DFT results

[PET-OMAD-S (machine-learned potential)] Ti3GaB4 [No. 47] (remark: without LO-TO splitting): maximum zone-center phonon frequency (no LO-TO splitting) = 884 cm⁻¹
[MACE-MPA-0 (machine-learned potential)] SrMg2H6 [P4/mmm], at 16 GPa (remark: without LO-TO splitting): maximum zone-center phonon frequency (no LO-TO splitting) = 2324 cm⁻¹
[PBEsol] MgSiPSb [I212121] (remark: without LO-TO splitting): maximum zone-center phonon frequency (no LO-TO splitting) = 437 cm⁻¹
[LDA] Nb3Mo5 [No. 229] (remark: without LO-TO splitting): maximum zone-center phonon frequency (no LO-TO splitting) = 267 cm⁻¹
[HSE06] Cd2GeTe4 [No. 82], same cell size and shape as Hg2GeTe4 (remark: without LO-TO splitting): maximum zone-center phonon frequency (no LO-TO splitting) = 242 cm⁻¹
[PET-OMAD-S (machine-learned potential)] Ti3Pt [No. 223], -2% (111) biaxial strain (remark: without LO-TO splitting): maximum zone-center phonon frequency (no LO-TO splitting) = 318 cm⁻¹
[PBEsol] VWP2 [No. 44] (remark: without LO-TO splitting): maximum zone-center phonon frequency (no LO-TO splitting) = 432 cm⁻¹
[r²SCAN] Rb2HgF6 [No. 225] (remark: without LO-TO splitting): maximum zone-center phonon frequency (no LO-TO splitting) = 469 cm⁻¹